1. Si(100)-(2×1), with one OH and one H on each dimer, and every OH on the same side of the row, F atom (in a molecule with no bond to the surface; bonded to H; accepting an H bond from O, donating an H bond to O) of intact adsorbed HF, coverage 0.85 per nm²: r2SCAN+rVV10 (remark: the surface is metastable, as it has a lower form) r(F-H) 0.97 Å, H···A hydrogen-bond length (accepted from O) 1.75 Å, H···O distance as donor D in D–H···O 1.53 Å, z coordinate relative to the highest non-hydrogen atom of the slab without adsorbate 1.4 Å